diamond cubic Si (space group Fd-3m), Sb on Si's site next to a vacancy of Si, charge 0, spin 1/2, about Cs symmetry, nucleus: Sb with 3 Si at 2.57 to 2.59 Å, part of the defect, 3.58 Å from the atom with the most spin / DD-PBE0 on HSE06 geometries (remark: the ground state is unsure; the isotropic part lacks core polarization) / A_iso(¹²¹Sb) 388 MHz / anisotropic ¹²¹Sb hyperfine constant b (A∥ = a + 2b) -8.03 MHz